DFT results

zinc blende gallium phosphide in F4̄3m, No. 216, (110)-oriented surface, 9.7 Å thick by r²SCAN (remark: doubtful: it includes the strain energy of another functional's geometry) -> γ_surf 0.91 J/m^2 [measured: surface energy = 0.94 J/m² ((110) face, fracture energy, fracture experiments)]
α-cesium chloride in Pm3̄m, No. 221, (110)-oriented surface, 17.3 Å thick by WC -> electron affinity χ 0.81 eV
rock-salt ScP in Fm-3m, (001) surface, 5.3 Å film by vdW-DF-cx (remark: doubtful: it includes the strain energy of another functional's geometry) -> γ_surf 1.06 J/m^2
orthorhombic WGeSi in Cmcm, No. 63 by GGA-PBEsol -> volume per atom 14.2 Å³ per atom